We ran r2SCAN+rVV10 on the etch step *MoOCl + *Cl → MoOCl2(g) (the Mo is an adatom, and takes Cl from the terrace) on Cl-covered Mo(110) (5.4 Cl atoms per nm² on the terrace) (surface unit cell of 1.12 nm²) (remark: not checked against measurements; the open-shell product is less sure) and found that its overall energy barrier, desorption included (largest energy rise from any state to any later state) is 4.93 eV. When inward hopping of N atoms at the Al$_{3}$Sc(111) surface with Al/Sc termination (4.6 nitrogen adatoms per square nanometer (4 per cell), all left on the surface but the most weakly bound, which moves from its best buried site no deeper than 2.15 Å to its best site 2.15 to 4.3 Å deep) is calculated with RPBE on rescaled rev-vdW-DF2 geometries (remark: not checked against measurements), the overall ΔE‡ (no ZPE correction) is 1.40 eV. We ran r2SCAN+rVV10 on rescaled rev-vdW-DF2 geometries on near-surface diffusion of H away from the bulk in Al/Rh-terminated RhAl(110) (H coverage 10.6 atoms/nm² (8 per cell), most weakly bound atom moving from its most stable subsurface site (depth ≤ 2.15 Å) to its most stable surface site, the rest staying adsorbed) (remark: not checked against measurements) and found that its overall ΔE‡ (no ZPE correction) is 0.04 eV. When near-surface B out-diffusion in Ta(110) (B areal density 1.6 nm⁻², from the energetically preferred site 2.15–4.3 Å below the surface to that in the top 2.15 Å) is calculated with BEEF-vdW on rescaled rev-vdW-DF2 geometries (remark: not checked against measurements), the overall ΔE‡ (no ZPE correction) is 1.36 eV. When the etch step (*Si)SiHCl2 + H(g) → *Si• + SiH2Cl2(g) (H• breaking the last Si-Si back bond) on Si(111) capped by a monolayer of H, one on each topmost Si (surface unit cell of 1.15 nm²) is calculated with rev-vdW-DF2//r2SCAN+rVV10 (remark: r2SCAN+rVV10 missed its lab check on barriers; no saddle was found; semilocal DFT tends to lower or remove radicals' barriers), the overall energy barrier, desorption included (largest energy rise from any state to any later state) is 0.29 eV. We ran r2SCAN+rVV10 on the ligand transfer F* + Zn(CH3)2 → CH3* + ZnF(CH3), which hands CH3 to a top Al atom (originally bonded to 3 O and 3 F) on α-Al$_{2}$O$_{3}$(0001) slab with a fluorinated surface holding 15.3 F per nm² (surface unit cell of 1.37 nm²) (remark: this method missed its lab check on barriers; a surface atom is also pulled from its site; the product has a lower form) and found that its overall energy barrier, desorption included (largest energy rise from any state to any later state) is 3.49 eV. When the reaction O-MoCl4* + AlMe3 → O-MoMeCl3* + AlMe2Cl (ligand swap with a co-reactant; following O-H* + MoCl5 → O-MoCl4* + HCl; the grafted Mo is bonded to one O of the surface) on α-cristobalite SiO$_{2}$(101) with single silanols (one OH per surface Si) at 4.9 per nm² (surface cell area 1.63 nm²) is calculated with HSE06-D3(BJ)//r2SCAN+rVV10 (remark: not checked against measurements; no saddle was found; the barrier from the intact adsorbed state is unknown), the overall activation energy, largest rise from any state to a later one, with desorption included is 0.24 eV. We ran r2SCAN+rVV10 on the etch step *Hf + *OH + HF(g) + H2O(g) → *Hf-F + H2O(g) + H2O(g) (HF turning OH into H2O, with H2O as the proton's relay) on hydroxylated monoclinic HfO2(-111), with 2.3 terminal OH, 2.3 bridging OH and 2.3 H2O per nm² (1.31 nm² cell) (remark: not checked against measurements; a better way to the gas may need less; no saddle was found; the barrier from the intact adsorbed state is unknown) and found that its overall energy barrier, desorption included (largest energy rise from any state to any later state) is 1.96 eV. We ran r2SCAN+rVV10 on rescaled rev-vdW-DF2 geometries on outward diffusion of N at the Al-terminated RuAl(100) surface (1.4 N atoms/nm², from its most stable site 2.15 to 4.3 Å deep to that up to 2.15 Å deep) (remark: not checked against measurements) and found that its overall ΔE‡ (no ZPE correction) is 2.84 eV. When penetration of atomic oxygen into the aluminum-terminated (110) surface of Al$_{3}$Ti (1.4 × 10¹⁴ O atoms/cm², migration from the most favorable site no deeper than 2.15 Å to the most favorable one 2.15–5 Å deep) is calculated with BEEF-vdW on rescaled rev-vdW-DF2 geometries (remark: not checked against measurements), the overall ΔE‡ (no ZPE correction) is 0.40 eV. When inward diffusion of O at the Si-terminated MnP-type RhSi(011) surface (axes b < a < c, 1.3 O atoms/nm², from its most stable site on the surface to that up to 2.15 Å deep) is calculated with RPBE on rescaled rev-vdW-DF2 geometries (remark: not checked against measurements), the overall ΔE‡ (no ZPE correction) is 2.79 eV. When near-surface diffusion of C away from the bulk in Co/Si-terminated CoSi(100) (C areal density 1.3 nm⁻², from the energetically preferred site 2.15–4.3 Å below the surface to that in the top 2.15 Å) is calculated with rev-vdW-DF2 (remark: not checked against measurements), the overall ΔE‡ (no ZPE correction) is 0.41 eV, the ΔZPE‡ is -0.05 eV and the pre-exp. factor (300 °C) is 1.1e+13 s⁻¹. We ran rev-vdW-DF2//r2SCAN+rVV10 on the etch step *CoF + *F → CoF2(g) (the Co is an adatom, and takes F from the terrace) on F-covered Co(0001) (4.8 F atoms per nm² on the terrace) (surface unit cell of 0.84 nm²) (remark: not checked against measurements; the open-shell product is less sure) and found that its overall energy barrier, desorption included (largest energy rise from any state to any later state) is 2.65 eV. When outward diffusion of C at the Co/Si-terminated CoSi2(110) surface (1.2 C atoms/nm², from its most stable site up to 2.15 Å deep to that on the surface) is calculated with RPBE on rescaled rev-vdW-DF2 geometries (remark: not checked against measurements; a lower route may have been missed), the overall ΔE‡ (no ZPE correction) is 0.28 eV. We ran RPBE on rescaled rev-vdW-DF2 geometries on outward diffusion of O at the Si-terminated C54-TiSi2(111) surface (axes a < b < c, the most weakly bound atom of an adsorbed layer of 10.3 O atoms/nm² (7 per cell), with the others left on the surface, from its most stable site 2.15 to 4.3 Å deep to that up to 2.15 Å deep) (remark: not checked against measurements; the clean surface is partly reconstructed) and found that its overall ΔE‡ (no ZPE correction) is 0.15 eV. We ran RPBE//r2SCAN+rVV10 on the etch step *IrF3 + *F → IrF4(g) (the Ir is an adatom, and takes F from the terrace) on F-covered Ir(111) (8.8 F atoms per nm² on the terrace) (surface unit cell of 1.02 nm²) (remark: not checked against measurements; the open-shell product is less sure) and found that its overall energy barrier, desorption included (largest energy rise from any state to any later state) is 1.15 eV. We ran rev-vdW-DF2 on inward diffusion of O at the Ru/Si-terminated CsCl-type RuSi(110) surface (1.4 O atoms/nm², from its most stable site up to 2.15 Å deep to that 2.15 to 4.3 Å deep) (remark: not checked against measurements) and found that its overall ΔE‡ (no ZPE correction) is 0.84 eV, its ΔZPE‡ is -0.02 eV and its pre-exp. factor (300 °C) is 6.9e+12 s⁻¹. When the reaction Ge2H6(g) + Cl* → GeH3* + GeH3Cl(g) (exchange with a surface group; the two bonds swap partners) at a surface Ge atom next to Ge on Si(001)-(2×1):Cl (surface cell area 2.36 nm²) is calculated with RPBE//r2SCAN+rVV10 (remark: not checked against measurements; includes a rearrangement after desorption), the overall activation energy, largest rise from any state to a later one, with desorption included is 3.06 eV. When the etch step *RuOCl2 + *Cl → RuOCl3(g) (the Ru is an adatom, and takes Cl from the terrace) on Cl-covered Ru(0001) (4.0 Cl atoms per nm² on the terrace) (surface unit cell of 1.01 nm²) is calculated with rev-vdW-DF2//r2SCAN+rVV10 (remark: not checked against measurements; the open-shell product is less sure; the saddle may be that of another motion), the overall energy barrier, desorption included (largest energy rise from any state to any later state) is 5.52 eV. We ran r2SCAN+rVV10 on rescaled rev-vdW-DF2 geometries on near-surface O out-diffusion in Cu(111) (O areal density 2.0 nm⁻², from the energetically preferred site 2.15–4.3 Å below the surface to that in the top 2.15 Å) and found that its overall ΔE‡ (no ZPE correction) is 1.00 eV. When the etch step *Al + *NH2 + HCl(g) → *Al-Cl + NH3(g) (HCl turning NH2 into NH3) on AlN(0001) with 0.75 ML NH$_{2}$ and 0.25 ML NH$_{3}$ on the top-layer Al sites (1.00 nm² supercell) is calculated with HSE06-D3(BJ)//r2SCAN+rVV10 (remark: not checked against measurements; a better way to the gas may need less; a higher saddle may lie on the way; a lower path may exist; other bonds change too; the polar slab has an unscreened field; the saddle covers only a later part of the step; the saddle may be that of another motion), the overall activation energy (maximum energy rise from any state to any later state, desorption included) is 2.10 eV. When near-surface O out-diffusion in W(110) (1.8 O atoms/nm², from its most stable site 2.15 to 4.3 Å deep to that on the surface) is calculated with BEEF-vdW on rescaled rev-vdW-DF2 geometries, the overall ΔE‡ (no ZPE correction) is 0.57 eV. We ran ωB97M-V//r2SCAN+rVV10 on the reaction GeH4(g) + Cl* → H* + GeH3Cl(g) (exchange with a surface group; the two bonds swap partners) at a surface Ge atom on chlorine-terminated Ge(110) surface (surface cell area 1.36 nm²) (remark: not checked against measurements; includes a rearrangement after desorption; includes the strain of a crowded layer) and found that its overall activation energy, largest rise from any state to a later one, with desorption included is 2.07 eV. When F diffusion into the Rh(111) surface (1.8 F atoms/nm², from its most stable site on the surface to that 2.15 to 4.3 Å deep) is calculated with BEEF-vdW on rescaled rev-vdW-DF2 geometries (remark: not checked against measurements; the saddle leads to a state with a displaced host atom), the overall ΔE‡ (no ZPE correction) is 6.39 eV.